Computed values

[HSE06] Si-I, Y interstitial defect, charge +2, spin 1/2, about C3v symmetry, nucleus: Si with 4 Si at 2.31 to 2.54 Å and 1 Y at 2.55 Å, 2.55 Å from the atom with the most spin: Voronoi atomic spin population ρ = 0.029 electrons, s contribution to the site's PAW-sphere spin magnetisation = 0.011 electrons, p-orbital spin population in the atom's PAW sphere = -0.003 electrons, d-projected spin magnetization within the atom's PAW sphere = 0.006 electrons